{"formula": "Ba2FeNbO6", "sg": "P4/mmm", "case": "+3.6% uniaxial strain along [001]", "xc": "r²SCAN", "remark": "not the ground state", "mean transverse strain [%]": -0.770}
{"formula": "Sr₂TiNbO₆", "sg": "#123", "case": "+0.8% [110] uniaxial strain", "xc": "r²SCAN", "mean transverse strain [%]": -0.219}